Simulation summary

hybrid DFT (HSE06) run on Ga2O3 in the amorphous phase, O vacancy holding one H (charge 0; as H on metal; the missing O was bonded to 3 Ga; nearest metals Ga at 2.0 Å, Ga at 2.1 Å, Ga at 2.1 Å, Ga at 3.0 Å and Ga at 3.2 Å) (remark: not checked against measurements; a learned potential made the glass) finished: energy relative to the mean of the two neighbouring charge states (positive if this form is never stable) = 0.86 eV
hybrid DFT (HSE06) run on amorphous oxide of In and Zn in the atomic ratio 1:2, interstitial H (charge 0; as H on metal; nearest metals Zn at 1.7 Å, In at 2.0 Å, Zn at 2.3 Å, In at 2.8 Å and In at 2.9 Å) (remark: not checked against measurements; a learned potential made the glass; the structure isn't a minimum in HSE06) finished: energy relative to the mean of the two neighbouring charge states (positive if this form is never stable, counting only the hydride at -1) = 2.09 eV
hybrid DFT (HSE06) run on amorphous oxide of In and Ga in the atomic ratio 1:5, O vacancy holding one H (charge 0; as H on metal; the missing O was bonded to 3 Ga; nearest metals Ga at 2.1 Å, Ga at 2.3 Å, Ga at 2.5 Å, Ga at 3.2 Å and In at 3.4 Å) (remark: not checked against measurements; a learned potential made the glass) finished: energy relative to the mean of the two neighbouring charge states (positive if this form is never stable) = 1.41 eV